Computed values

formula; case; functional; remark; result
bare Si(001) slab with 2×1 surface periodicity; reaction GeH3SiH3(g) → GeH2SiH3* + H* (dissociative adsorption) at neighbouring atoms of two dimers in one row (bare Si and bare Si), calculated in a cell of 2.36 square nanometers; RPBE//r2SCAN+rVV10; r2SCAN+rVV10 missed its lab check on barriers; "reaction barrier with respect to the adsorbed initial state 0.21 eV; TS energy relative to isolated reactants 0.27 eV; Ea (reverse) 1.77 eV; overall activation energy (maximum energy increase from any state to any later state) 0.27 eV"
amorphous Si3N4 with NH2 and NH surface densities of 4.3 and 4.3 nm⁻²; "etch step (*N)SiF3 + HF(g) + HF(g) → *NH + HF(g) + SiF4(g) (HF breaking the last Si-N back bond, with a second HF as the proton's relay; once the site has reacted with 2 HF), reaction site: Si, initial bonds to F: 1.57, 1.58 and 1.59 Å, to N: 1.68 Å, bond broken: 1.68 Å, cell area: 1.16 nm²"; r2SCAN+rVV10; "this method missed its lab check on barriers; a barrierless path may exist; a higher saddle may lie on the way; a proton is already shared or passed in the adsorbed state; its edge-sharing tetrahedra may be unusually reactive; one patch of a glass that a learned potential made; one site of one small amorphous model; the reference surface relaxed to a lower form; the saddle covers only a later part of the step; the surface is metastable, as it has a lower form"; activation energy Ea with respect to the adsorbed reactant state 1.05 eV
(101) surface of α-cristobalite SiO2 with 4.9 Q³ silanols per nm²; "reaction O-SiH3* + MeNH2 → O-SiH2(NHMe)* + H2 (co-reactant's ligand exchange; following O-H* + SiH3(NiPr2) → O-SiH3* + HNiPr2; the grafted Si is bonded to one O of the surface), calculated in a cell of 1.63 square nanometers"; HSE06-D3(BJ)//r2SCAN+rVV10; "r2SCAN+rVV10 missed its lab check on barriers; a higher saddle may lie on the way"; "reaction barrier with respect to the adsorbed initial state 1.30 eV; TS energy relative to isolated reactants 0.43 eV; reverse barrier height measured from the adsorbed product state 1.29 eV"
H-covered Si(001)-2×1; reaction GeH3(g) + H* → GeH4(g) (abstraction by a radical) at a surface Ge atom next to Ge, 2.36 nm² cell; r2SCAN+rVV10; "this method missed its lab check on barriers; no saddle was found"; "energy barrier from the path's initial state 0.00 eV; overall Ea (max. rise from any state to a later state, incl. desorption) 0.21 eV"
fluorine-passivated α-Al2O3(0001) with 15.3 fluorine atoms per nm²; ligand transfer F* + Si(CH3)3(OCH3) → OCH3* + SiF(CH3)3, which hands OCH3 to a top Al atom (originally bonded to 3 O and 3 F), simulation cell with a 1.37 nm² cross-section parallel to the surface; ωB97M-V//r2SCAN+rVV10; "r2SCAN+rVV10 missed its lab check on barriers; a surface atom is also pulled from its site"; "energy barrier from the adsorbed state 2.45 eV; transition state energy with respect to the separated reactants 2.00 eV; activation energy of the reverse reaction, measured from the adsorbed products 0.72 eV"
Ge(111), with one H on each top Ge atom; etch step (*Ge)3GeCl + Cl2(g) → (*Ge)2GeCl2 + *GeCl (Cl2 breaking the Ge-Ge back bond), 1.25 nm² cell; HSE06-D3(BJ)//r2SCAN+rVV10; "r2SCAN+rVV10 missed its lab check on barriers; a lower path may exist"; "activation energy Ea with respect to the adsorbed reactant state 1.01 eV; TS energy relative to isolated reactants 0.73 eV; overall activation energy (maximum energy increase from any state to any subsequent state) 1.01 eV"
(110) face of GaAs with no preadsorbed species; "etch step (*As)2(*AsH)GaBr → the surface without it + GaBr(g) (GaBr leaving; once the site has reacted with 1 HBr), computational cell spanning 1.35 nm² in the surface plane"; HSE06-D3(BJ)//r2SCAN+rVV10; "not checked against measurements; a spin crossing wasn't calculated; a structure isn't fully relaxed; it's only for a move to another site; its electronic state is in doubt; the saddle may be that of another motion"; "energy barrier 2.85 eV; activation energy of the reverse reaction starting from the adsorbed products 1.01 eV"
amorphous Si2N2O with 1.7 × 10¹⁴ NH2/cm², 3.4 × 10¹⁴ OH/cm² and 3.4 × 10¹⁴ NH/cm²; "etch step (*NH)(*O)Si(OH)2 + H2O(g) + H2O(g) → (*NH)Si(OH)3 + *OH + H2O(g) (H2O breaking the Si-O back bond, with a second H2O as the proton's relay; once the site has reacted with 1 H2O), reaction site: Si, initial bonds to O: 1.62, 1.63 and 1.66 Å, to N: 1.71 Å, bond broken: 1.66 Å, cell area: 1.18 nm²"; RPBE//r2SCAN+rVV10; "r2SCAN+rVV10 missed its lab check on barriers; a higher saddle may lie on the way; its edge-sharing tetrahedra may be unusually reactive; one patch of a glass that a learned potential made; one site of one small amorphous model; the saddle covers only a later part of the step; the surface is metastable, as it has a lower form"; "activation energy Ea with respect to the adsorbed reactant state 2.34 eV; TS energy relative to isolated reactants 1.63 eV"
La2O3 (0001) (hexagonal, hydroxylated, 10.0 OH/nm²); reaction OH* + aniline → NHPh* + H2O (surface group's replacement), cell cross-section 1.20 nm² parallel to the surface; RPBE//r2SCAN+rVV10; "not checked against measurements; a higher saddle may lie on the way; a more strongly bound state lies off this path; the barrier may be largely the molecule's release from another site; the product isn't quite the equation's; the saddle covers only part of the step; the saddle may be that of another motion"; "energy barrier measured from the adsorbed state 1.04 eV; effective energy barrier including the desorption step (largest climb from any state to any later state) 1.20 eV"
amorphous Zr2Al2O7; reaction Zr-O + NH3 → Zr-NH2 + H-O of one molecule with one Zr-O bond, at one 2.17 Å bond picked as typical, with the attacked Zr bonded to 8 O, and the leaving O to 1 Al and 2 Zr at angles of 97° and 112° to the bond; rev-vdW-DF2 on r2SCAN+rVV10 geometries; "barely checked against measurements; a learned potential made the glass; other bonds change too; probably about 0.2 eV too low, to judge by coupled cluster on molecules; the search is unsure in glasses with a metal; includes the molecule's move from another atom, where it may react more easily; the attacked bond doesn't fully break"; ΔE‡ relative to the molecule's lowest minimum beside the bond 2.41 eV
adsorbate-free m-HfO2(001); etch step CH2F2(g) → CH2F (on 1 Hf and 1 O) + F (on 2 Hf), with the surface's Hf-O parted (CH2F2 breaking its C-F bond), simulation cell with a 1.06 nm² cross-section parallel to the surface; ωB97M-V//r2SCAN+rVV10; "not checked against measurements; the surface is metastable, as it has a lower form"; "energy barrier from the adsorbed state 1.16 eV; transition state energy with respect to the separated reactants 0.34 eV; Eb,rev 3.84 eV"
MgSiO3 in non-crystalline form; reaction Mg-O + H2 → Mg-H + H-O of one molecule with one Mg-O bond, at one 2.01 Å bond chosen for a low-lying TS, where the attacked Mg has 4 O neighbors and the leaving O has 1 Si and 3 Mg, at 88°, 91° and 122° to the bond; r2SCAN on r2SCAN+rVV10 geometries; "barely checked against measurements; a learned potential made the glass; other bonds change too; probably about 0.2 eV too low, to judge by coupled cluster on molecules; the search is unsure in glasses with a metal; a higher saddle may lie on the way"; ΔE‡ relative to the molecule's lowest minimum beside the bond 0.85 eV
clean InAs(001)-β2(2×4); "reaction H2S(g) → SH* + H* (dissociative adsorption; SH goes to the In atom and H to the As atom) at a threefold atom at the trench's edge and the dimer atom that it bears (bare In and bare As), 2.96 nm² cell"; r2SCAN+rVV10; this method missed its lab check on barriers; "energy barrier measured from the adsorbed state 0.67 eV; ETS relative to separated reactants 0.01 eV; energy barrier of the reverse step 0.92 eV"
otherwise bare GaP(110) surface; "reaction H2(g) + CH3* → H* + CH4(g) (exchange with a surface group; the molecule's H atom bonds to the surface group's C atom, and the rest of the molecule stays on the surface) at a surface Ga atom, an adjacent phosphorus terminated by hydrogen, lateral cell area 1.25 nm²"; HSE06-D3(BJ)//r2SCAN+rVV10; "not checked against measurements; a state may be no true minimum"; "reaction barrier with respect to the adsorbed initial state 1.36 eV; overall Ea (max. rise from any state to a later state, incl. desorption) 1.36 eV"